Calculated properties

AlBa3Si2 [P2_1/c] by r²SCAN => aluminum electric field gradient (Vzz) 4.46 ×10²¹ V/m², EFG asymmetry (Al) 0.55, Al quadrupolar coupling constant CQ (absolute value) 15.8 MHz, highest nuclear quadrupole resonance frequency of aluminum 4.51 MHz
Ga2Pd8Se [C2/m] by r²SCAN => gallium electric field gradient (Vzz) 0.99 ×10²¹ V/m², EFG asymmetry (Ga) 0.60, Ga quadrupolar coupling constant CQ (absolute value) 4.08 MHz, highest nuclear quadrupole resonance frequency of gallium 2.16 MHz, selenium electric field gradient (Vzz) -3.41 ×10²¹ V/m², EFG asymmetry (Se) 0.78